Simulation summary

Crystal  Case  Theory  Remark  Result
gas-phase reaction NbCl4(OH) → NbCl4 + OH  -  PBE0-D3(BJ)  not checked against measurements  BDE_298 335.4 kJ mol⁻¹; entropy of reaction at 298 K and 1 bar 156 J/(mol K)
gas-phase reaction SiMeCl3 → SiCl3 + Me  -  ωB97M-V//PBE0-D3(BJ)  -  BDE_298 400.9 kJ mol⁻¹; ΔrG (298 K, 1 bar) 352 kJ mol⁻¹; ΔrG (500 K, 1 bar) 318 kJ mol⁻¹; ΔrG (700 K, 1 bar) 285 kJ mol⁻¹
the gas-phase reaction Hf(OMe)4(NCMe) → Hf(OMe)4 + MeCN  NCMe: acetonitrile  CCSD(T)//PBE0-D3(BJ)  not checked against measurements  BDE_298 26.3 kJ mol⁻¹
the gas-phase reaction Ti(C5Me5)Cl3 → Ti(C5Me5)Cl2 + Cl  -  PBE0-D3(BJ)  -  BDE_298 363.5 kJ mol⁻¹; entropy of reaction at 298 K and 1 bar 149 J/(mol K)
gas-phase reaction YCl3(OH2) → YCl3 + H2O  -  CCSD(T)//PBE0-D3(BJ)  not checked against measurements  BDE_298 116.2 kJ mol⁻¹
gas-phase reaction CuCp(N2) → CuCp + N2  -  ωB97M(2)//PBE0-D3(BJ)  this method missed its lab check  BDE_298 132.3 kJ mol⁻¹
gas-phase reaction Sb(OtBu)3 → Sb(OtBu)2 + OtBu  -  CCSD(T)//PBE0-D3(BJ)  not checked against measurements  BDE_298 330.8 kJ mol⁻¹
the gas-phase reaction InMe2(OPh) → InMe2 + OPh  -  r²SCAN-D4//PBE0-D3(BJ)  not checked against measurements  BDE_298 265.7 kJ mol⁻¹
gas-phase reaction SiF3(NMe2) → SiF3 + NMe2  -  CCSD(T)//PBE0-D3(BJ)  not checked against measurements  BDE_298 447.0 kJ mol⁻¹
gas-phase reaction AlMe2Cl(NH2Me) → AlMe2Cl + MeNH2  -  ωB97M-V//PBE0-D3(BJ)  this method missed its lab check  BDE_298 127.4 kJ mol⁻¹; ΔrG (298 K, 1 bar) 79 kJ mol⁻¹; ΔrG (500 K, 1 bar) 46 kJ mol⁻¹; ΔrG (700 K, 1 bar) 14 kJ mol⁻¹
gas-phase reaction HfCl2(OiPr)2 → HfCl2(OiPr) + OiPr  -  CCSD(T)//PBE0-D3(BJ)  not checked against measurements  BDE_298 528.6 kJ mol⁻¹
gas-phase reaction Nb(vinyl)Cl4 → NbCl4 + vinyl  -  r²SCAN-D4//PBE0-D3(BJ)  not checked against measurements  BDE_298 195.0 kJ mol⁻¹
gas-phase reaction NbCl4Br → NbCl4 + Br  -  PBE0-D3(BJ)  not checked against measurements  BDE_298 217.2 kJ mol⁻¹; entropy of reaction at 298 K and 1 bar 140 J/(mol K)
the gas-phase reaction BiH2(SMe) → BiH2 + SMe  -  r²SCAN-D4//PBE0-D3(BJ)  not checked against measurements  BDE_298 201.0 kJ mol⁻¹
gas-phase reaction GaH2(tBu) → GaH2 + tBu  -  r²SCAN-D4//PBE0-D3(BJ)  not checked against measurements  BDE_298 236.3 kJ mol⁻¹
gas-phase reaction WBr → W + Br  -  CCSD(T)//PBE0-D3(BJ)  a ground state's spin is unsure  BDE_298 342.6 kJ mol⁻¹